Calculated properties

| Compound | Theory | Shortest distance to an Rh atom at the most stable adsorption site [Å] | Adatom height at the lowest-energy site, relative to the outermost atom of the clean surface [Å] | Bader charge at the most stable site [e] | Absolute Hirshfeld spin moment of the adatom at its most stable site [μ_B] | Relative energy of the hcp site with respect to the fcc site [eV] |
|---|---|---|---|---|---|---|
| Co monomer on Rh(111) | GGA-PBEsol | 2.33 | 1.70 | 0.31 | 2.17 | -0.084 |